DFT results

[HSE06] LaAu2 in Imma, (110) surface, 5.9 Å film: theoretical bandgap energy = 0.00 eV
[HSE12s+SOC] BaAu2GaGe in P4/nmm: theoretical bandgap energy = 0.00 eV
[r²SCAN] TaNbN2(11-20) slab in P-6m2, No. 187, film thickness 4.4 Å: theoretical bandgap energy = 0.00 eV
[HSE12] CsRbMg2P2 in P4mm, No. 99: theoretical bandgap energy = 2.45 eV
[HISS+SOC] BaCdOS, (11-20) thin film, film thickness ~8 Å, plane indexed on the ordered lattice, Ca replacing the outermost Ba atoms: theoretical bandgap energy = 3.82 eV
[HSE06] MgNiP(100) slab in P4/nmm, No. 129, film thickness 9.4 Å: theoretical bandgap energy = 0.00 eV
[HSE06] NiAgCu4 in P-3m1, No. 164: theoretical bandgap energy = 0.00 eV
[PBEsol+DMFT] Sr2FeAuO6 in R-3, (11-20) surface, 11.2 Å film (remark: not the ground state): theoretical bandgap energy = 0.00 eV